ωB97X-D3(BJ) gives gaseous WCl(NH2)⁺ (quartet, cation of: amidochlorotungsten) a W-Cl internuclear distance of 2.188 Å, a W-N internuclear distance of 1.869 Å and a chlorine–tungsten–nitrogen angle of 131 degrees.
r²SCAN ΔSCF on r²SCAN+rVV10 geometries predicts that an O atom (in a molecule with no bond to the surface; bonded to H and C; donating an H bond to O) of intact adsorbed EtCOOH on α-cristobalite SiO2(101) with 4.9 single silanols per nm² (coverage 0.61 per nm²) (remark: not checked against measurements) has a core-level O 1s binding-energy shift (relative to O bonded to H and C in gaseous EtCOOH) of -0.67 eV, an initial-state part of the O 1s shift (relative to O bonded to H and C in gaseous EtCOOH) of 0.33 eV and a final-state (screening) part of the O 1s shift (relative to O bonded to H and C in gaseous EtCOOH) of -1.00 eV.